crystal	symmetry	method	result
ReTaTe	F-43m	r²SCAN	net magnetic moment 0.00 μB per atom
BiAcBa2O6	I4/m	r²SCAN	volume 17.7 Å³ per atom
Ga3Zn2Cu2P5	I-4m2	r²SCAN	net magnetic moment 0.00 μB per atom
Cu2YO4	C2/c	PBE	volume 11.2 Å³ per atom
Ni3Th7As14	Imm2	r²SCAN	density 8.97 g/cm³; energy above competing phases 46 meV/atom; cohesive energy 5.09 eV/atom; states at Fermi level 0.35 per eV per atom
Ir3TeBr7	Cm	r2SCAN+rVV10	volume 26.3 Å³ per atom
FeBe3RbF9	P-6	r²SCAN	formation energy -3.19 eV per atom
RbGeH3	R3m	HSE06	calculated least direct gap 2.67 eV